We ran r2SCAN on Zr on the Sr site in Sr2CaInN in P4/mmm (substitution level 1/16) (remark: doubtful) and found that its substitution energy E_sub is -1.49 eV. We ran PBEsol on the (11-20) surface of Na6AsBi in P-6m2 (13.1 Å film) and found that its surface energy per unit area is 0.38 J/m2. We ran r2SCAN on the AgF2H(11-20) surface in R-3m (slab thickness = 7.4 Å) and found that its surface energy per unit area is 0.24 J/m2. We ran PET-OMAD-S (machine-learned potential) on the La2AgIn3(11-20) surface in P3m1 (slab thickness = 4.9 Å) and found that its surface energy per unit area is 0.86 J/m2.